Calculated properties

| Crystal | Space group | Case | Functional | Remark | Energy of substitution [eV] |
|---|---|---|---|---|---|
| tetragonal FeGa$_{5}$ | I4/mcm, tetragonal | Pt$_\text{Fe}$ defect, 1 out of 8 | BEEF-vdW | doubtful: it includes the strain energy of another functional's geometry | -1.18 |
| Sc2AuAg3 | P4mm | W substituting for Sc (next to 9 Ag and 1 Au), 1 in 8 | DFT-HSE06 | - | 4.30 |
| Sr4Mg3 | Cmmm | Cd substituting for Mg, 1 in 12 | DFT-r2SCAN | - | -0.31 |
| triclinic BiTaO$_{4}$ | - | Zr$_\text{Bi}$ defect (site 2 of 2), 1 out of 4 | DFT (LDA) | doubtful: it includes the strain energy of another functional's geometry | -4.21 |
| orthorhombic Sr$_{4}$PdZn$_{3}$ | Pmm2, orthorhombic | Ga$_\text{Zn}$ defect (site 3 of 3), 1 out of 12 | DFT-HSE06 | doubtful: it includes the strain energy of another functional's geometry | -0.45 |
| trigonal ZrSn$_{2}$S$_{2}$Se$_{4}$ | P3m1, trigonal | Bi$_\text{Sn}$ defect (next to 3 S and 3 Se), 1 out of 8 | HSE06+D3(BJ) | doubtful: it includes the strain energy of another functional's geometry | 1.40 |
| hexagonal Ba$_{4}$Ta$_{2}$O$_{9}$ | P6$_{3}$/m, hexagonal | Re$_\text{Ta}$ defect, 1 out of 4 | r2SCAN+D3(BJ) | doubtful: it includes the strain energy of another functional's geometry | 5.84 |
| hexagonal TiNbGaC | P$\bar{6}$m2, hexagonal | Hf$_\text{Nb}$ defect, 1 out of 8 | PET-OMat-S (machine-learned potential) | - | -0.28 |
| YNiSi | I41md | Co substituting for Ni, 1 in 10 | DFT (LDA) | doubtful: it includes the strain energy of another functional's geometry | 0.43 |
| tetragonal MnNiZn$_{6}$ | P4/mmm, tetragonal | Cu$_\text{Ni}$ defect, 1 out of 4 | DFT-PBEsol | - | 0.54 |
| Ti3Pd5 | P4/mmm | Cd substituting for Pd (next to 2 Pd and 8 Ti), 1 in 20 | optPBE-vdW | doubtful: it includes the strain energy of another functional's geometry | 1.12 |
| tetragonal ScMnPd$_{6}$ | P4/mmm, tetragonal | Ti$_\text{Mn}$ defect, 1 out of 4 | DFT-r2SCAN | - | -1.30 |
| rhombohedral LiLa$_{2}$FeO$_{6}$ | R$\bar{3}$, rhombohedral | Hf$_\text{La}$ defect, 1 out of 8 | DFT-r2SCAN | not the ground state; doubtful | 0.62 |
| chalcopyrite ZnSiAs2 | I-42d | Ge substituting for Zn, 1 in 10 | r2SCAN+rVV10 | - | 2.48 |
| perovskite KTaO$_{3}$ | - | Ga$_\text{Ta}$ defect, 1 out of 8 | LAK | doubtful: it includes the strain energy of another functional's geometry | 8.77 |
| trigonal TiPt$_{3}$Te$_{8}$ | P$\bar{3}$m1, trigonal | Sb$_\text{Pt}$ defect (site 1 of 2), 1 out of 12 | PET-OMAD-S (machine-learned potential) | doubtful: it includes the strain energy of another functional's geometry | 1.30 |
| monoclinic Sc$_{6}$BSe$_{5}$ | C2/m, monoclinic | Br$_\text{Se}$ defect (site 3 of 3), 1 out of 15 | DFT-r2SCAN | - | 1.22 |
| trigonal BaCu$_{2}$GeSe$_{4}$ | P3$_{1}$21, trigonal | Pb$_\text{Cu}$ defect, 1 out of 6 | DFT-PBEsol | - | 0.67 |
| orthorhombic Pb$_{3}$O$_{4}$ | Pbam, orthorhombic | Br$_\text{Pb}$ defect (site 2 of 2), 1 out of 12 | N12 | doubtful: it includes the strain energy of another functional's geometry | 3.36 |
| Pt2NiCuAl6 | P3m1 | Ge substituting for Al (next to 3 Cu and 3 Pt), 1 in 24 | BEEF-vdW | - | 1.32 |
| skutterudite RhP$_{3}$ | - | Fe$_\text{Rh}$ defect, 1 out of 8 | DFT-r2SCAN | - | 1.16 |
| hexagonal NbSe$_{2}$ | P6$_{3}$/mmc, hexagonal | Sc$_\text{Nb}$ defect (site 2 of 2), 1 out of 12 | r2SCAN+SOC | doubtful: it includes the strain energy of another functional's geometry | -0.81 |
| In2Ga6AsSb7 | P1 | Sn substituting for In (site 2 of 2), 1 in 6 | optB86b-vdW | doubtful: it includes the strain energy of another functional's geometry | 0.35 |
| monoclinic Ca$_{2}$YCu$_{4}$Ge$_{4}$ | C2/m, monoclinic | La$_\text{Ca}$ defect, 1 out of 6 | DFT-PBEsol | - | -0.52 |